{"formula": "Sr3CaO4", "sg": "Pm-3m", "xc": "r²SCAN", "harmonic average of the effective mass of holes over crystal directions [m_e]": 0.907, "Voigt–Reuss–Hill shear modulus [GPa]": 63.84, "VRH Young's modulus [GPa]": 157.4, "single-crystal elastic constant C11 [GPa]": 194.0, "single-crystal elastic constant C12 [GPa]": 50.13, "single-crystal elastic constant C44 [GPa]": 58.94}
{"formula": "MnCo2Se6", "sg": "C2/m", "case": "sheet, 2 layers", "xc": "HSE", "theoretical band gap [eV]": 0.0}
{"formula": "orthorhombic ordered W0.5Mo0.5Te2", "sg": "Cmm2", "case": "atomically thin sheet, 1-layer slab", "xc": "MS1", "electron band mass [m_e]": 0.37}
{"formula": "monoclinic In3N2As", "sg": "Cm", "case": "neutral vacant arsenic site (Va_As) (site 1 of 2), supercell size: 36 atoms", "xc": "rMS-RPBEl", "N(E) within ~0.4 eV of E_F [states/eV per atom]": 0.115}
{"formula": "trigonal Cd3Zn3S2Se4", "sg": "P3m1", "case": "neutral vacant sulfur site (Va_S) (next to 4 Cd), 48-atom supercell, referenced to the pure elements", "xc": "vdW-DF-cx", "remark": "doubtful: it includes the strain energy of another functional's geometry", "ΔE_f [eV]": 2.8}
{"formula": "Y2Sc4Sn3O2", "sg": "I4/mmm", "xc": "HSE", "remark": "doubtful: it includes the strain energy of another functional's geometry", "formation energy from the elements [eV/atom]": -1.7}
{"formula": "orthorhombic CsPbI3", "sg": "Cmcm", "case": "neutral iodine on the lead site (I_Pb), supercell size: 30 atoms", "xc": "r²SCAN", "remark": "doubtful: the cell, or its vacuum, may be too small for this result", "theoretical largest gap near E_F [eV]": 1.509}
{"formula": "tetragonal Mg2YAu2(100)", "sg": "I4/mmm", "case": "8.1 Å slab", "xc": "WC", "remark": "doubtful: it includes the strain energy of another functional's geometry", "surface energy per unit area [J/m²]": 1.2}
{"formula": "tetragonal Sc2PdAg(110)", "sg": "P4/mmm", "case": "11.7 Å slab", "xc": "r2SCAN+D3(BJ)-ATM", "work function [eV]": 3.5}
{"formula": "monoclinic Ca2PtAu(010)", "sg": "P21/m", "case": "6.6 Å slab", "xc": "SevenNet-l3i5 (machine-learned potential)", "surface energy per unit area [J/m²]": 0.6}
{"formula": "YAlGe", "sg": "I4/mmm", "case": "neutral Y vacancy, 30-atom cell, from the pure elements", "xc": "PET-OMAD-S (machine-learned potential)", "ΔE_f [eV]": 3.3}
{"formula": "trigonal Ag2RhBr6", "sg": "P-31m", "case": "atomically thin sheet, 2L", "xc": "GGA-PBEsol", "remark": "doubtful", "work function [eV]": 6.1}
{"formula": "Ca2RuCuZn6", "sg": "C2/m", "xc": "r²SCAN", "avg. distance from Ca to its 22 NNs [Å]": 3.620}
{"formula": "Mg5Sn2", "sg": "Ibam", "case": "(010) surface, 14.1 Å film", "xc": "BLYP", "remark": "doubtful", "N(E) within ~0.2 eV of E_F [states/eV per atom]": 0.422}
{"formula": "trigonal K2Pb2AsSb", "sg": "P3m1", "xc": "r²SCAN", "lattice parameter a [Å]": 4.453, "unit-cell parameter c [Å]": 12.51}
{"formula": "HfSeTe", "case": "neutral vacant hafnium site (Va_Hf) (next to 4 Se and 2 Te) in a sheet, supercell size: 27 atoms", "xc": "GGA-PBEsol", "remark": "doubtful", "VBM depth below vacuum [eV]": 5.2}